DFT results

the 5-cation-layer free-standing (111) slab of cubic P4̄3m HfO₂ (at -6% biaxial strain, bare, held to its symmetry) was studied in one-shot HSE06 on r²SCAN+rVV10 orbitals and geometries (remark: not checked against measurements; includes the effect of the field from its faces' net charge; keeps its phase only while its symmetry is held), where its excess energy per surface area (mean of both faces, relative to the equally strained crystal) equals 0.666 J/m² and its energy relative to the bulk monoclinic (P21/c) phase without strain equals 497.2 meV per cation.
a freestanding (111)-oriented ZrO₂ thin film 2 cation layers thick, cut from the ferroelectric orthorhombic Pca2_1 phase (c is the polar axis, no adsorbates, in-plane lattice allowed to relax, areas and surface polarity labels refer to the as-cut slab) was studied in HSE06 on r²SCAN+rVV10 geometries (remark: not checked against measurements; the film left that phase as it relaxed, and what it became depends on the search), where its excess energy per surface area (mean of both faces, relative to the crystal) equals 0.792 J/m², its energy relative to the bulk monoclinic (P21/c) phase equals 628.2 meV per cation and its vacuum level at the polarization's positive face minus that at its negative face equals -0.37 eV.
a freestanding (011)-oriented Hf₀.₅Zr₀.₅O₂ thin film 8 cation layers thick, cut from the ferroelectric orthorhombic Pca2_1 phase (polar axis along c, alternating Hf and Zr planes, 2 H₂O adsorbed per 37 Å² surface cell on each side) was studied in PBEsol on r²SCAN+rVV10 geometries (remark: not checked against measurements; includes the effect of the field from its faces' net charge; it may have no barrier to the lower form; only metastable), where its excess energy per surface area (mean of both faces, relative to the crystal and free H2O at 0 K) equals 0.301 J/m² and its energy relative to the bulk monoclinic (P21/c) phase and free H2O at 0 K equals 143.3 meV per cation.